Computed values

When 3R-CuRhO2 (temperature: 300) is calculated with Boltzmann equation in the hybrid HSE06, the average κ_L at 300 K (HSE06, BTE) is 108.53 W/m·K, the HSE06 Boltzmann-transport lattice thermal conductivity κ_l along the poorest-conducting direction at 300 K is 99.42 W/m·K, the ratio of maximum to minimum directional lattice thermal conductivity at 300 K from the Boltzmann transport equation with HSE06 is 1.14, the mean frequency-normalised phonon linewidth at 300 K from HSE06 Boltzmann transport is 0.33 % and the relative weight of the Wigner coherence term in κ_lat at 300 K (BTE with the HSE06 hybrid functional) is 0.07 %.